DFT results

Q: What does r2SCAN+D3(BJ) give for C<sub>4</sub>H<sub>10</sub>Se (No. 4) (remark: without LO-TO splitting)?
A: The highest-frequency Γ mode without LO–TO splitting is 3113 1/cm.

Q: What does PBEsol+U give for Al1 F6 Ni1 Tl1 (No. 149) (ε<sub>biax</sub> = +2.4% in the (0001) plane)?
A: The CBM effective mass is 4.07 m_e.

Task: estimate the r2SCAN meta-GGA result for Hf1 In2 Mg1 O6 (No. 148) (uniaxial strain ∥ [1-100]: -1%).
Answer: calculated smallest valence-to-conduction band gap at the same k-point 3.254 eV

Q: What does r2SCAN meta-GGA give for Pt5 Rh1 (No. 123)?
A: The near-Fermi-level density of states (DOS, window half-width ≈ 0.2 eV) is 1.746 states/eV per atom.

Task: estimate the DFT (PBEsol) result for C5 Ge3 Si4 (No. 156).
Answer: volume per atom 12 A^3/atom

Task: estimate the DFT (PBEsol) result for Hg1 Pb1 Se6 Te4 Zn8 (No. 5).
Answer: CBM effective mass 0.17 m_e

Task: estimate the r2SCAN meta-GGA result for Al2 N1 P1 (No. 160) (P = 2 GPa).
Answer: volume per atom 15 A^3/atom

Task: estimate the r2SCAN+D3(BJ)-ATM result for C<sub>4</sub>H<sub>9</sub>NO<sub>2</sub>Se (No. 2).
Answer: volume per atom 9 A^3/atom